Simulation summary

formula & symmetry & case & functional & ionisation energy by G0W0 at the most stable face [eV] & electron affinity by G0W0 at the most stable face [eV] \\
\hline
BeCO$_3$ & P3$_1$21 & (01$\bar{1}$2)-oriented surface & band alignment in G0W0 (on r2SCAN's bands) & 10.38 & 0.30 \\